First-principles data

compound & system & functional & remark & result \\
\hline
reaction Ni(EtCp)* → Ni* + (EtCp)* on Al-terminated NiAl(100) & - & rev-vdW-DF2 & this method missed its lab check & E$_a$ from the adsorbed reactant 1.34 eV \\
Ir(CH$_2$CHCH$_2$)$_2$* → Ir(CH$_2$CHCH$_2$)(CH$_2$CHCH)* + H* on Ir(111) & - & rev-vdW-DF2 & this method missed its lab check & E$_a$ from the adsorbed reactant 0.40 eV \\
the reaction CH3CHI* → CH2CHI* + H* on Pt(111) & - & rev-vdW-DF2 & this method missed its lab check & E$_a$ from the adsorbed reactant 0.95 eV \\
the reaction chd* → cyclo[CH2CHCHCHCHCH]* + H* on Ru(0001) precovered with 7.9 CO per nm² & 1.02 nm² cell, chd: 1,3-cyclohexadiene & rev-vdW-DF2 & this method missed its lab check on clean surfaces' barriers & E$_a$ from the adsorbed reactant 0.04 eV; ΔΔE_TS (covered − clean, each vs. gas phase) 0.66 eV \\
Rh(CHD)* → Rh* + CHD* step on Rh(100) & chd: 1,3-cyclohexadiene & optB88-vdW//rev-vdW-DF2 & the same calculation in rev-vdW-DF2 missed its lab check; the barrier may be far too high, as the path may not begin at the reactant's lowest pose; DFT didn't follow the whole path & E$_a$ from the adsorbed reactant 1.73 eV \\
(CH3)2NNH2(ads) → CH3N(CH2)NH2(ads) + H(ads) on Mo(110) at an I precoverage of 5.3 nm⁻² & supercell area of 1.12 nm² & r2SCAN+rVV10//rev-vdW-DF2 & the same calculation in rev-vdW-DF2 missed its lab check on clean surfaces' barriers; the barrier may be too high, as the path starts above the reactants' lowest state & E$_a$ from the adsorbed reactant 0.94 eV; ΔΔE_TS (covered − clean, each vs. gas phase) 1.27 eV \\
H transfer from adsorbed C$_2$H$_5$ to the Si/Ti-terminated C54-TiSi$_2$(131) surface (unit cell with a < b < c) to give CH$_3$CH* and H* & - & r2SCAN+rVV10//rev-vdW-DF2 & the same calculation in rev-vdW-DF2 missed its lab check & E$_a$ from the adsorbed reactant 0.77 eV \\
dissociation of adsorbed SiFI2 into adsorbed SiI2 and F on Mo/Si-terminated tetragonal MoSi2(110) & - & RPBE//rev-vdW-DF2 & - & E$_a$ from the adsorbed reactant 1.33 eV \\
reaction HiPr-amd* → iPr-amd* + H* on Al/Cu-terminated η2-CuAl(001) (axes b < c < a) & HiPr-amd: N,N'-diisopropylacetamidine, iPr-amd: N,N'-diisopropylacetamidinate & r2SCAN+rVV10//rev-vdW-DF2 & the same calculation in rev-vdW-DF2 missed its lab check; the barrier may be far too high, as the path may not begin at the reactant's lowest pose & E$_a$ from the adsorbed reactant 0.99 eV; transition-state energy relative to the gas-phase reactant -1.05 eV \\
the reaction CH3OH* → CH3* + OH* on Al-terminated D023-ZrAl3(110) & - & RPBE//rev-vdW-DF2 & a lower path, on which other bonds change too, may exist & E$_a$ from the adsorbed reactant 1.31 eV; transition-state energy relative to the gas-phase reactant 0.97 eV \\
Ru(CO)$_4$* dissociation to Ru(CO)$_3$* and CO* on the Al-terminated RuAl(100) surface at a precoverage of 13.0 H nm⁻² & slab cell with a surface area of 1.07 nm² & optB88-vdW//rev-vdW-DF2 & the same calculation in rev-vdW-DF2 missed its lab check on clean surfaces' barriers; the layer rearranges into a higher form than its reference, and a lower one may exist; it may split as it lands; the saddle has no imaginary mode on a rigid slab & E$_a$ from the adsorbed reactant 0.11 eV \\
reaction Ni(CH2CHCH2)(Cp)* → Ni(CH2CHCH)(Cp)* + H* on Ni/Si-terminated NiSi(111) precovered with 2.6 H per nm² & slab cell with a surface area of 1.16 nm² & optB88-vdW//rev-vdW-DF2 & the same calculation in rev-vdW-DF2 missed its lab check on clean surfaces' barriers; the layer rearranges into a higher form than its reference, and a lower one may exist; the surface itself rearranges & E$_a$ from the adsorbed reactant 1.30 eV \\
the reaction cyclo[C(CH2CH3)(SiI)CHCHCHCH]* → cyclo[C(CH2CH3)(Si)CHCHCHCH]* + I* on Co/Si-terminated CoSi2(110) & - & r2SCAN+rVV10//rev-vdW-DF2 & the same calculation in rev-vdW-DF2 missed its lab check & E$_a$ from the adsorbed reactant 0.48 eV \\
the reaction CH2CCHN* → CH2CCN* + H* on Al/Cu-terminated θ-CuAl2(101) & - & rev-vdW-DF2 & this method missed its lab check; the surface itself rearranges & E$_a$ from the adsorbed reactant 1.39 eV \\
breakdown of Hf(HCl)(NH)Cl$_2$ already adsorbed on Hf/N-terminated HfN(100) into Hf(NH)Cl$_2$* and HCl* & - & r2SCAN+rVV10//rev-vdW-DF2 & the same calculation in rev-vdW-DF2 missed its lab check; freeing the products takes more than this barrier; a reactant or product has no intact minimum; further bonds break past the saddle & E$_a$ from the adsorbed reactant 0.17 eV \\